r²SCAN+rVV10 run on SnIr2Te2S (Pm) finished: mass density = 10.27 g cm⁻³, decomposition energy ΔEd (compound minus competing phases) = 14 meV atom⁻¹, crystal binding energy relative to isolated atoms = 4.84 eV/atom
r2SCAN meta-GGA run on Li2In2W3TeO16 (P2), neutral O vacancy, O-rich finished: ΔEf = 2.22 eV
r2SCAN meta-GGA run on Pd₃AsS₅ (P2₁2₁2₁), (001) surface finished: adsorption energy of the undissociated H₂S molecule with the r²SCAN meta-GGA = -0.16 eV
r2SCAN meta-GGA run on Bi₂Ni₉S₈ (P4/mmm) finished: E_f = -0.40 eV/atom